DFT results

1. fluorinated monoclinic ZrO2(-111), with 18.0 F per nm², ligand transfer F* + GaCl3 → Cl* + GaFCl2, which hands Cl to a top Zr atom (originally bonded to 5 F and 3 O), 1.33 nm² cell: r²SCAN+rVV10 (remark: other bonds change too; the starting site has a lower form; the surface is metastable, as it has a lower form) interatomic Cl-Zr distance in the activated complex (bond made by the reaction) 2.46 Å, interatomic Ga-F distance in the activated complex (bond made by the reaction) 1.91 Å, interatomic Ga-Cl distance in the activated complex (bond cleaved by the reaction) 2.74 Å, lower bound for the TS imaginary mode (magnitude) 65 1/cm